Simulation summary

Within HISS, oxygen vacancy (V_O) in a-In2O3 (180-atom sample no. 6) (remark: a learned potential made the glass; not checked against measurements; corrected for the glass's own relaxation) is found to have a percolation barrier for migration, referenced to the deepest site, charge +2 of 1.22 eV.

Within r²SCAN, a-In-Ga-O (In:Ga = 3:1) containing an H_i defect (180-atom sample no. 4) (remark: a learned potential made the glass; the activation energy is too high, to judge by measurements) is found to have a percolation barrier for migration, referenced to the deepest site, charge +1 of 1.17 eV.

Within r²SCAN, an O vacancy in amorphous In-Ga oxide (In:Ga = 1:5) (180-atom sample no. 3) (remark: a learned potential made the glass; not checked against measurements; corrected for the glass's own relaxation) is found to have a percolation barrier for migration, referenced to the deepest site, charge +2 of 1.59 eV.

Within HSE06 (relaxed in HSE06), V_O in a-InGaZnO4 (cooling rate 3 K/ps) (168-atom sample no. 3) (remark: a learned potential made the glass; not checked against measurements) is found to have a percolation barrier for migration, referenced to the deepest site, charge +2 of 1.39 eV.

Within r²SCAN, interstitial H in amorphous In-Ga-Zn oxide (In:Ga:Zn = 2:2:1) (168-atom sample no. 4) (remark: a learned potential made the glass; the activation energy is too high, to judge by measurements) is found to have a percolation barrier for migration, referenced to the deepest site, charge +1 of 1.33 eV.

H at an interstitial site in amorphous In-Ga-Zn oxide (In:Ga:Zn = 1:1:2 at. ratio) (162-atom sample no. 8) was studied in HISS (remark: a learned potential made the glass; the activation energy is too high, to judge by measurements), where its percolation barrier for migration, referenced to the deepest site, charge +1 equals 1.22 eV.

V_O defect in amorphous Ga-Zn oxide, Ga/Zn = 2/1 (168-atom sample no. 4) was studied in DD-PBE0 (remark: a learned potential made the glass; not checked against measurements), where its percolation barrier for migration, referenced to the deepest site, charge +2 equals 1.43 eV.

O vacancy in amorphous In–Ga–Zn–O with a cation ratio In:Ga:Zn of 1:3:2 (168-atom sample no. 5) was studied in HISS (remark: a learned potential made the glass; not checked against measurements), where its percolation barrier for migration, referenced to the deepest site, charge +2 equals 1.62 eV.

a-Ga-Zn-O (Ga:Zn = 5:1) containing an H_i defect (174-atom sample no. 5) was studied in r²SCAN (remark: a learned potential made the glass; the activation energy is too high, to judge by measurements), where its percolation barrier for migration, referenced to the deepest site, charge +1 equals 1.17 eV.

H at an interstitial site in amorphous In-Ga-Zn oxide (In:Ga:Zn = 2:1:1 at. ratio) (171-atom sample no. 7) was studied in HSE06 (relaxed in HSE06) (remark: a learned potential made the glass; the activation energy is too high, to judge by measurements), where its percolation barrier for migration, referenced to the deepest site, charge +1 equals 1.25 eV.

Within HSE, an O vacancy in amorphous In-Zn oxide (In:Zn = 1:3) (153-atom sample no. 3) (remark: a learned potential made the glass; not checked against measurements; the highest saddle's energy is only estimated) is found to have a percolation barrier for migration, referenced to the deepest site, charge +2 of 1.67 eV.

Within HSE, V_O defect in amorphous In-Ga oxide, In/Ga = 1/2 (180-atom sample no. 6) (remark: a learned potential made the glass; not checked against measurements; corrected for the glass's own relaxation) is found to have a percolation barrier for migration, referenced to the deepest site, charge +2 of 1.62 eV.

Within DD-PBE0, O vacancy in amorphous In–Ga–Zn–O with a cation ratio In:Ga:Zn of 3:1:1 (168-atom sample no. 5) (remark: a learned potential made the glass; not checked against measurements; corrected for the glass's own relaxation) is found to have a percolation barrier for migration, referenced to the deepest site, charge +2 of 0.92 eV.

V_O defect in amorphous In-Zn oxide, In/Zn = 5/1 (174-atom sample no. 7) was studied in HISS (remark: a learned potential made the glass; not checked against measurements; the highest saddle's energy is only estimated; corrected for the glass's own relaxation), where its percolation barrier for migration, referenced to the deepest site, charge +2 equals 0.86 eV.

O vacancy in amorphous In–Ga–Zn–O with a cation ratio In:Ga:Zn of 5:1:3 (168-atom sample no. 6) was studied in HSE06 (relaxed in HSE06) (remark: a learned potential made the glass; not checked against measurements), where its percolation barrier for migration, referenced to the deepest site, charge +2 equals 1.33 eV.

V_O defect in amorphous Ga-Zn oxide, Ga/Zn = 1/1 (162-atom sample no. 1) was studied in HSE (remark: a learned potential made the glass; not checked against measurements), where its percolation barrier for migration, referenced to the deepest site, charge +2 equals 1.86 eV.